First-principles data

[OFR2] RuSr2NaO6 (space group P2_1/c), neutral sodium-on-ruthenium antisite defect, 40-site supercell (remark: doubtful: the moment doesn't fit the electron count, so bands are partly filled on this k-mesh): net spin magnetisation per cell = 3.122 μ_B, largest atomic spin magnetic moment = 0.570 μ_B
[SOGGA11] In2LaKCl6 (space group R3), neutral hydrogen interstitial, 30-site supercell: net spin magnetisation per cell = 0.999 μ_B, largest atomic spin magnetic moment = 0.413 μ_B
[r2SCAN+rVV10] BaSi4O9 (space group P-6c2), Cu substituting for Si (6-fold site), 1 in 8: net spin magnetisation per cell = 1 μ_B, largest atomic spin magnetic moment = 0.751 μ_B
[GGA-PBEsol] Al5NAs4 (space group Cm), neutral Al vacancy (site 1 of 5), 30-atom cell (remark: doubtful): net spin magnetisation per cell = 0.261 μ_B, largest atomic spin magnetic moment = 0.031 μ_B
[r²SCAN] Ti2Lu2O7 (space group C2/m), substitutional hafnium on the lutetium site, on 1 of 6 sublattice sites: net spin magnetisation per cell = 1 μ_B, largest atomic spin magnetic moment = 0.297 μ_B
[GGA-PBEsol] LuY3La2O9 (space group P3m1), neutral lithium interstitial, 45-site supercell: net spin magnetisation per cell = 1 μ_B, largest atomic spin magnetic moment = 0.043 μ_B
[GGA-PBEsol] InGa3As2Sb2 (space group C2), Ti substituting for In, 1 in 4 (remark: doubtful: the moment doesn't fit the electron count, so bands are partly filled on this k-mesh): net spin magnetisation per cell = 0.889 μ_B, largest atomic spin magnetic moment = 0.676 μ_B
[HSE06] CuZnCr4S8 (space group I-4m2), neutral Cu-on-Cr antisite, 28-atom cell (remark: doubtful: a reported test of magnetic order or of stability may not show what is said of it): net spin magnetisation per cell = 17.05 μ_B
[r2SCAN+D3(BJ)] Zn5Cd2MgO8 (space group Pm), neutral vacancy on the cadmium sublattice (site 1 of 2), 32-site supercell: net spin magnetisation per cell = 1.942 μ_B, largest atomic spin magnetic moment = 0.496 μ_B
[GGA-PBEsol] TiCr2O4 (space group Fddd), neutral chromium-on-titanium antisite defect, 28-site supercell: net spin magnetisation per cell = 2 μ_B, largest atomic spin magnetic moment = 2.841 μ_B
[LDA] stannite ZnCu2GeSe4 (space group I-42m), substitutional iridium on the copper site, on 1 of 8 sublattice sites (remark: doubtful: the moment doesn't fit the electron count, so bands are partly filled on this k-mesh): net spin magnetisation per cell = 0.773 μ_B, largest atomic spin magnetic moment = 0.328 μ_B
[r2SCAN+rVV10] BiFeAl2O6 (space group R3), neutral O vacancy (3-fold site), 40-atom cell (remark: not the ground state; doubtful: a label or description may not fit the structure that was computed): net spin magnetisation per cell = 18 μ_B, largest atomic spin magnetic moment = 3.921 μ_B
[HSE06] Na2Fe2OSe2 (space group I4/mmm), neutral Se vacancy, 35-atom cell: net spin magnetisation per cell = 38 μ_B, largest atomic spin magnetic moment = 3.489 μ_B
[GGA-PBEsol] NiSe2V2O10 (space group P-1), neutral Ni-on-Se antisite, 30-atom cell: net spin magnetisation per cell = 4 μ_B, largest atomic spin magnetic moment = 1.440 μ_B
[vdW-DF2] V2TiHf2S10 (space group P-3m1), substitutional bismuth on the vanadium site, on 1 of 6 sublattice sites: net spin magnetisation per cell = 4.029 μ_B
[DD-r2SCANH] SnHgCs2Te4 (space group I-42m), substitutional gold on the mercury site, on 1 of 4 sublattice sites: net spin magnetisation per cell = 1 μ_B, largest atomic spin magnetic moment = 0.171 μ_B
[GGA-PBEsol] AgMg2F5 (space group Cmcm), neutral vacancy on the fluorine sublattice (site 1 of 3), 48-site supercell: net spin magnetisation per cell = 1 μ_B, largest atomic spin magnetic moment = 0.178 μ_B
[rVV10] orthorhombic CuGeO3 (space group Pmma), substitutional bromine on the oxygen site (3-fold site), on 1 of 18 sublattice sites (remark: not the ground state): net spin magnetisation per cell = 5 μ_B, largest atomic spin magnetic moment = 0.629 μ_B
[mBEEF] β-InSe (space group P63/mmc), Ir substituting for Se, 1 in 16 (remark: doubtful): net spin magnetisation per cell = 0.984 μ_B
[BEEF-vdW] Mg3S2Se (space group Cc), neutral vacancy on the magnesium sublattice (site 3 of 3), 48-site supercell: net spin magnetisation per cell = 2 μ_B, largest atomic spin magnetic moment = 0.361 μ_B
[r²SCAN] stannite-type InMn2CuSe4 (space group I-42m), neutral vacancy on the manganese sublattice, 32-site supercell: net spin magnetisation per cell = 3 μ_B, largest atomic spin magnetic moment = 4.391 μ_B
[GGA-PBEsol] SnSiO4 (space group Cmmm), Bi substituting for Si, 1 in 4 (remark: doubtful): net spin magnetisation per cell = 0.148 μ_B, largest atomic spin magnetic moment = 0.018 μ_B
[GGA-PBEsol] Pt3NiCaO8 (space group R-3m), neutral nickel-on-platinum antisite defect, 26-site supercell: net spin magnetisation per cell = 4 μ_B, largest atomic spin magnetic moment = 1.577 μ_B
[r2SCAN+rVV10] AcFBrI, S substituting for F in a sheet, 1 in 9: net spin magnetisation per cell = 1 μ_B, largest atomic spin magnetic moment = 0.553 μ_B